{"formula": "C9H14Cl4", "sg": "P-1", "xc": "r²SCAN+rVV10", "formation energy [eV/atom]": -0.21}
{"formula": "K3Na3CdCl8", "sg": "R-3m", "xc": "r²SCAN+rVV10", "formation energy [eV/atom]": -2.05}
{"formula": "Cs2MnNpO6", "sg": "I4/mmm", "xc": "r²SCAN+U", "formation energy [eV/atom]": -2.24}
{"formula": "Li6Br5Cl", "sg": "C2/m", "xc": "r2SCAN meta-GGA", "formation energy [eV/atom]": -1.79}
{"formula": "Li4Mn3V(PO4)4", "sg": "Pm", "xc": "r²SCAN+U", "formation energy [eV/atom]": -2.53}
{"formula": "ScZr2As3", "sg": "C2/m", "xc": "r2SCAN meta-GGA", "formation energy [eV/atom]": -1.36}
{"formula": "MoNi4Rh", "sg": "F-43m", "xc": "r2SCAN meta-GGA", "formation energy [eV/atom]": -0.05}
{"formula": "TbOAt", "sg": "P4/nmm", "xc": "r²SCAN+rVV10", "formation energy [eV/atom]": -2.94}
{"formula": "C3H6NO5PZn", "sg": "P21/c", "xc": "r²SCAN+rVV10", "formation energy [eV/atom]": -1.00}
{"formula": "Ni5Rh6Zn", "sg": "Immm", "xc": "r2SCAN meta-GGA", "formation energy [eV/atom]": -0.01}
{"formula": "CsNaNpF6", "sg": "P-31c", "xc": "r2SCAN meta-GGA", "formation energy [eV/atom]": -3.57}
{"formula": "Pt3In2Ge", "sg": "Cmcm", "xc": "r2SCAN meta-GGA", "formation energy [eV/atom]": -0.61}